According to r²SCAN, La2RhPd3Sb4 (lanthanum rhodium palladium antimonide) (space group P-4m2, #115) has an atomic volume of 22.7 A^3/atom.
According to r²SCAN, Ti6Zn5Ga (space group Cmmm) has an atomic volume of 15.3 A^3/atom.
At the r²SCAN level, ErAgSn intermetallic (space group P6_3mc, #186) shows an atomic volume of 23.2 A^3/atom.
According to r²SCAN, Hf3TaMn4 (space group P4/mmm) has an atomic volume of 16.3 A^3/atom.